## O adatom on Ru(0001) precovered with 3.9 CO per nm², 1.02 nm² cell
rev-vdW-DF2 results
shortest bond from adsorbate O to surface Ru: 1.98 Å